DFT results

monoclinic HfO2 in P21/c, Ag_Hf, charge -2, spin 1/2, about C1 symmetry, nucleus: Hf with 7 O at 1.99 to 2.27 Å, 3.7 Å from the atom with the most spin / HSE06 (remark: hardly checked against measurements for such a metal; the isotropic part lacks core polarization) / principal ¹⁷⁷Hf hyperfine value (smallest in size) 10.9 MHz / principal ¹⁷⁷Hf hyperfine value (middle in size) 11.5 MHz / principal ¹⁷⁷Hf hyperfine value (largest in size) 14.7 MHz
ordered Hf0.5Zr0.5O2 in Pc, O_i–W_Hf complex, polar orthorhombic phase, Hf and Zr in alternate (001) planes, charge -1, spin 1/2, about C1 symmetry, nucleus: Hf with 7 O at 2.07 to 2.26 Å, 3.6 Å from the atom with the most spin / HSE06 (remark: hardly checked against measurements for such a metal; the isotropic part lacks core polarization) / principal ¹⁷⁷Hf hyperfine value (smallest in size) 8.95 MHz / principal ¹⁷⁷Hf hyperfine value (middle in size) 9.13 MHz / principal ¹⁷⁷Hf hyperfine value (largest in size) 10.8 MHz